{"formula": "V3Ni", "sg": "Pm-3n", "case": "(100) surface", "xc": "r2SCAN", "work function [eV]": 4.12}
{"formula": "Sb8Te", "sg": "C2/m", "case": "(20-3) surface", "xc": "r2SCAN+rVV10", "surface energy [J/m²]": 0.28}
{"formula": "orthorhombic BaSrScWO5N", "sg": "Imm2, #44", "xc": "r2SCAN", "energy of formation [eV per atom]": -2.89}
{"formula": "orthorhombic CdIn2GeP4(110) surface", "sg": "Pmn21, #31", "xc": "r2SCAN+rVV10", "surface energy [J/m²]": 0.72}
{"formula": "monoclinic Cs2KLaF6", "sg": "P21/c, #14", "xc": "r2SCAN", "energy of formation [eV per atom]": -3.54}
{"formula": "monoclinic Nb11VB23H(11-3) surface", "sg": "Cm, #8", "xc": "r2SCAN", "surface energy [J/m²]": 2.20}
{"formula": "monoclinic SbO(AsO4)", "sg": "C2/c, #15", "case": "(110) slab", "xc": "r2SCAN+rVV10", "semilocal ionisation energy [eV]": 10.64, "semilocal electron affinity [eV]": 7.71}
{"formula": "cubic copper diselenide(100) surface", "sg": "Pa-3, #205", "xc": "BEEF-vdW, on RPBE's structures", "adsorption energy of O by BEEF-vdW [eV]": 1.57, "adsorption energy of OOH by BEEF-vdW [eV]": 4.29, "adsorption energy of O less that of OOH by BEEF-vdW [eV]": -2.72}
{"formula": "pyrite-type zinc disulfide", "xc": "HSE06", "calculated band gap [eV]": 2.51, "experiment": "band gap 2.7 eV"}
{"formula": "hexagonal La3RuIr2In3", "sg": "P-62m, #189", "xc": "LDA", "density [g/cm³]": 10.52, "states at Fermi level [per eV per atom]": 0.79}
{"formula": "orthorhombic Mg5RhPd5Pb(001) surface", "sg": "Pmmm, #47", "xc": "r2SCAN", "work function [eV]": 3.98}
{"formula": "AlMoO5", "sg": "C2/c", "xc": "r2SCAN+U", "shear modulus [GPa]": 36, "Young's modulus [GPa]": 86}